DFT results

Compound & Case & Method & Remark & Result \\
\hline
EtOH adsorbed on dried amorphous SiO2, with strained, exposed Si and 1.4 free OH per nm² & molecular adsorbate, areal density 0.69 nm⁻² & rev-vdW-DF2//r2SCAN+rVV10 & the same calculation in r2SCAN+rVV10 missed its lab check; one small patch, and a learned potential made the glass; the surface is metastable, as it has a lower form & adsorption energy (negative if bound) -1.33 eV \\
CH3NCH2 adsorbed on Mo/Si-terminated tetragonal MoSi2(110) & - & optB88-vdW//rev-vdW-DF2 & the same calculation in rev-vdW-DF2 missed its lab check & adsorption energy E_ads (negative = bound) -2.09 eV; E_f [CH4(g)/NH3(g)/H2(g) reference] 0.96 eV \\
CH3C(CH2)NC(CH3)NC(CH3)CH3 adsorbed on Ni-terminated δ-Ni2Si(100) (axes b < a < c) & - & optB88-vdW//rev-vdW-DF2 & the same calculation in rev-vdW-DF2 missed its lab check & adsorption energy E_ads (negative = bound) -2.82 eV; E_f [CH4(g)/NH3(g)/H2(g) reference] 6.19 eV \\
H2 adsorbed on bare bixbyite Y2O3(111) & coverage 0.52 per nm², intact & rev-vdW-DF2//r2SCAN+rVV10 & - & adsorption energy (negative if bound) -0.14 eV \\
C2H6/H/Si0.5Ge0.5(100)-(2×1) with 1 ML H, i.e. one H per surface dimer atom & molecular adsorbate, areal density 0.82 nm⁻² & rev-vdW-DF2//r2SCAN+rVV10 & not checked against measurements; one random arrangement of the alloy & adsorption energy (negative if bound) -0.19 eV \\
SiH3N(CH3)2 adsorbed on the CH2CHCH2-precovered (1.7 nm⁻²), Ni/Si-terminated NiSi(111) surface & lateral cell area: 1.16 nm² & RPBE//rev-vdW-DF2 & the same calculation in rev-vdW-DF2 missed its lab check on clean surfaces; an adsorbed state may be short-lived & adsorption energy E_ads (negative = bound) 0.35 eV \\
EtSH adsorbed on TiN(111), with a full layer of NH in the places of the next N & coverage 1.08 per nm², intact & rev-vdW-DF2 & not checked against measurements; an idealized termination & adsorption energy (negative if bound) -0.37 eV \\
MoF6 adsorbate on the (010) face of fluorinated β-Ga2O3, 2.9 terminal F/nm² and 8.7 bridging F/nm² & molecular adsorbate, areal density 0.73 nm⁻² & r2SCAN+rVV10 & not checked against measurements; the surface is metastable, as it has a lower form & adsorption energy (negative if bound) -1.12 eV \\
Mo(CO)6/a-InGaZnO4 with 6.9 surface OH groups per nm² & molecular adsorbate, areal density 0.86 nm⁻² & ωB97M-V//r2SCAN+rVV10 & not checked against measurements; one small patch, and a learned potential made the glass; the surface is metastable, as it has a lower form & adsorption energy (negative if bound) -0.73 eV \\
GeCl4/m-HfO2(-111) adsorption system, fluorinated surface with 18.3 fluorine atoms/nm² & molecular adsorbate, areal density 0.76 nm⁻² & r2SCAN+rVV10 & not checked against measurements; the surface is metastable, as it has a lower form & adsorption energy (negative if bound) -0.49 eV \\
HCOOH adsorbed on Rh(211) precovered with 1.7 hfac per nm² & 1.78 nm² cell, hfac: hexafluoroacetylacetonate & r2SCAN+rVV10//rev-vdW-DF2 & the same calculation in rev-vdW-DF2 missed its lab check on clean surfaces; the search may have missed a lower arrangement of the layer; the slab's lower magnetic state isn't used & adsorption energy E_ads (negative = bound) -1.37 eV \\
Al(hfac)(CH3)2 adsorbed on Cu(111) & hfac: hexafluoroacetylacetonate & r2SCAN+rVV10//rev-vdW-DF2 & the same calculation in rev-vdW-DF2 missed its lab check & adsorption energy E_ads (negative = bound) -0.83 eV; formation energy (reference states: Al(s), CH4(g), H2O(g), HF(g), H2(g)) 9.13 eV \\